Simulation summary

Calculations on Pt2NiCo21 (space group #71) (at 3 GPa) with GGA-PBEsol yield a computed band gap of 0.00 eV.

Calculations on CaO2 (space group #139) (at 8 GPa) with HSE yield a computed band gap of 4.84 eV.